| Compound | System | Method | Ground-state q_Bader(Hf) [e] | Bader charge on Hf in the core-hole state, including the charge of the hole [e] |
|---|---|---|---|---|
| hydroxylated monoclinic HfO2(-111), with 2.3 terminal OH and 2.3 bridging OH per nm² | surface Hf atom (bonded to 6 O, and to N of the adsorbate; 1.8 Å below the adsorbate-free surface's top heavy atom) beside intact adsorbed MeNH2, coverage 0.76 per nm² | r2SCAN on r2SCAN+rVV10 geometries | 2.65 | 2.78 |